Simulation summary

| compound | case | theory | remark | minimum energy thermochemically required for the reaction at 0 K [eV] |
|---|---|---|---|---|
| gas-phase dissociative ionization e⁻ + Mo(iPrCp) → Mo + iPrCp⁺ (rearranged) + 2 e⁻ | - | B2GP-PLYP-D3(BJ)//ωB97X-D3(BJ) | not checked against measurements | 9.45 |
| gas-phase dissociative ionization e⁻ + Mo(NtBu)2Me → Mo(NtBu)Me⁺ + NtBu + 2 e⁻ | - | PBE0-D3(BJ)//ωB97X-D3(BJ) | not checked against measurements | 10.93 |
| the gas-phase ion-pair formation e⁻ + MoCp(NH2) → Mo(NH2)⁺ + Cp⁻ + e⁻ | - | ωB97M-V//ωB97X-D3(BJ) | not checked against measurements | 8.83 |
| gas-phase ion-pair formation e⁻ + CF3CH=CHF → CF3CCHF⁺ (rearranged) + H⁻ + e⁻ | parent molecule: (E)-1,3,3,3-tetrafluoropropene | CCSD(T)//ωB97X-D3(BJ) | not checked against measurements | 12.16 |
| gas-phase dissociative ionization e⁻ + SrMe → Sr⁺ + CH3 + 2 e⁻ | - | B2GP-PLYP-D3(BJ)//ωB97X-D3(BJ) | not checked against measurements | 7.01 |
| electron-induced fragmentation of a free B(SiH3) molecule into a singly charged boron cation, neutral SiH3 and 2 outgoing electrons | - | CCSD(T)//ωB97X-D3(BJ) | not checked against measurements; a structure keeps a stray imaginary mode | 10.76 |
| the gas-phase ion-pair formation e⁻ + (CH2SiH3)2 → SiH3CH2CH2SiH2⁺ + H⁻ + e⁻ | parent molecule: 1,4-disilabutane | PBE0-D3(BJ)//ωB97X-D3(BJ) | not checked against measurements | 9.39 |
| gas-phase dissociative ionization e⁻ + SeH(iPr) → SeH + iPr⁺ + 2 e⁻ | - | CCSD(T)//ωB97X-D3(BJ) | not checked against measurements | 10.00 |
| the gas-phase dissociative ionization e⁻ + c-C4H6F2 → C4H6F⁺ (SMILES F[C]1CCC1) + F + 2 e⁻ | parent molecule: 1,1-difluorocyclobutane | B2GP-PLYP-D3(BJ)//ωB97X-D3(BJ) | this method's mean absolute error is over its lab check's limit | 12.19 |
| gas-phase electron-impact dissociative ionization e + CHI2 → CI2⁺ + H + 2e | - | CCSD(T)//ωB97X-D3(BJ) | not checked against measurements | 11.95 |
| gas-phase dissociative ionization e⁻ + AlCl(NHMe) → AlCl + NHMe⁺ (rearranged) + 2 e⁻ | - | B2GP-PLYP-D3(BJ)//ωB97X-D3(BJ) | not checked against measurements | 8.17 |
| gas-phase dissociative ionization e⁻ + Nb(NtBu)H → NbH⁺ + NtBu + 2 e⁻ | - | r2SCAN-D4//ωB97X-D3(BJ) | not checked against measurements | 12.51 |
| gas-phase dissociative electron attachment e⁻ + Si(NMe2)(OEt) → Si(NMe2)⁻ + OEt | - | ωB97M-V//ωB97X-D3(BJ) | not checked against measurements; a ground state's spin is unsure; a structure keeps a stray imaginary mode | 4.53 |
| gas-phase DEA channel Se(SH)2 + e⁻ → Se(SH) + SH⁻ | - | B2GP-PLYP-D3(BJ)//ωB97X-D3(BJ) | not checked against measurements | -0.08 |
| gas-phase dissociative electron attachment e⁻ + GaCpMe2 → GaMe2⁻ + Cp | - | B2GP-PLYP-D3(BJ)//ωB97X-D3(BJ) | not checked against measurements | 2.13 |
| gas-phase dissociative ionization e⁻ + HfCl3(OtBu) → HfCl3 + OtBu⁺ (rearranged) + 2 e⁻ | - | B2GP-PLYP-D3(BJ)//ωB97X-D3(BJ) | not checked against measurements | 11.51 |